{"compound": "α-cristobalite SiO2(101) slab bearing 4.9 single silanols (≡Si-OH) per square nanometer of surface", "system": "band of the antisymmetric C-H stretch of CH3 bonded to N (the lower in wavenumber of 2 such; 2 modes per cell) at the reacting site after the step O-H* + SiMe2(NMe2)2 → O-SiMe2(NMe2)* + HNMe2, 1.6 nm² per periodic cell", "method": "r2SCAN+rVV10", "remark": "such values missed their lab check in r2SCAN+rVV10; the product may have lower forms", "harmonic vibrational frequency of the band's lowest mode [cm⁻¹]": 3042, "ω_harm (highest mode of the band) [cm⁻¹]": 3048}
{"compound": "clean silicon (100) surface with p(2×2) dimer buckling", "system": "band of the N-C stretch of CH2 bonded to C and N (mixed with the N-C stretch of CH3 bonded to N; the higher in wavenumber of 2 such; 2 modes per cell) at the reacting site after the step Hf(NEtMe)4 → Hf(NEtMe)3* + NEtMe*, 1.2 nm² per periodic cell", "method": "r2SCAN+rVV10", "remark": "the product may have lower forms", "harmonic vibrational frequency of the band's lowest mode [cm⁻¹]": 1171, "ω_harm (highest mode of the band) [cm⁻¹]": 1189, "harmonic frequency (E ⊥ surface) [cm⁻¹]": 1173, "harmonic frequency for in-plane polarization [cm⁻¹]": 1189}